DFT results

With HISS, we obtain for the (100) LaPdSn2 surface (space group Cmcm) (6.7 Å film) a work function of 3.88 eV.
With vdW-DF-C09, we obtain for the (11-20) SrAl2H2 surface (space group P-3m1) (6.8 Å film) a work function of 3.25 eV.
With r2SCAN, we obtain for the (100) LaPt2Ge surface (space group Pnma) (11.4 Å film) a work function of 4.63 eV.
With PBEsol, we obtain for the (100) Pu2Ni2Sn surface (space group P4/mbm) (10.6 Å film) (remark: not the ground state) a work function of 3.02 eV.
Calculations on the (100) ZrPd7As2 surface (space group I4/mmm) (8.1 Å film) with r2SCAN yield a work function of 4.53 eV.
With r2SCAN+SOC, we obtain for the (001) surface of Ta3Al2C (space group P4132) (8.8 Å film) a work function of 4.06 eV.
Calculations on the (110) monoclinic V6C5 surface (space group C2/m) (12.5 Å film) with vdW-DF2 yield a work function of 4.00 eV.
Calculations on the (100) Cs2TcBr4I2 surface (space group I4/mmm) (3.9 Å film) with HSE06 yield a work function of 5.70 eV.
Calculations on the (10-10) W2Co3Ni3 surface (space group R32) (7.7 Å film) with PBEsol yield a work function of 4.82 eV.
With BEEF-vdW, we obtain for a (10-11) film of V7Co6 (about 8 Å thick, with Ni for the outermost Co) (remark: doubtful: the cells may differ in a second way, such as a distortion that only some of them made, so their differences needn't come from the stated change) a work function of 4.39 eV.
Calculations on a (100) film of Mg2Zn2Al (about 13 Å thick (on the ordered crystal's own axes)) with HISS yield a work function of 3.75 eV.
With HSE12s, we obtain for the (110) MoCu5 surface (space group P4/mmm) (5.4 Å film) a work function of 4.26 eV.
Calculations on the (110) RhZnSb surface (space group F-43m) (12.8 Å film) with LDA yield a work function of 4.82 eV.
Calculations on the (10-10) Y2Zn6Ge3 surface (space group P-62m) (12.9 Å film) with r2SCAN yield a work function of 3.82 eV.
Calculations on the (110) La5AgZn4 surface (space group P4/mmm) (10.5 Å film) with HSE06 (remark: doubtful: the cells may differ in a second way, such as a distortion that only some of them made, so their differences needn't come from the stated change) yield a work function of 2.92 eV.
With PBEsol, we obtain for a (10-10) thin film of ScPtSn (about 8 Å thick, with Cu for the outermost Pt) a work function of 4.57 eV.